First-principles data

Q: What does rSCAN give for B3 BeS?
A: The theoretical energy band gap is 3.6 eV.
Experiment gives it a band gap of 5.5 eV.

Q: What does optB88-vdW give for intermetallic Mn4TlAl in Cmmm?
A: The theoretical energy band gap is 0.0 eV.